r²SCAN+SOC run on tetragonal ZrVAg (P4/nmm, no. 129), substitutional tungsten impurity at the vanadium site, 1 of 8 replaced finished: density of states within about 0.4 eV of the Fermi level = 0.836 states/eV per atom
SevenNet-0 (machine-learned potential) run on monoclinic Pb5HgTe6 (C2/m, no. 12), neutral missing tellurium atom (site 1 of 2), 36-atom supercell, elemental reference states (remark: doubtful: the cell's symmetry or starting geometry may have kept it from a lower structure) finished: formation energy = 0.71 eV
LDA run on hexagonal TaCo3 (P6_3/mmc, no. 194), substitutional nickel impurity at the cobalt site, 1 of 18 replaced (remark: doubtful: the average over energy may be far from the value at the Fermi level itself, and can even change the other way) finished: density of states within about 0.4 eV of the Fermi level = 1.132 states/eV per atom
PBEsol run on HgZn2STe2 (P3m1), neutral S-on-Te antisite (next to 3 Hg and 1 Zn), 24-atom cell, from the pure elements finished: formation energy = -0.53 eV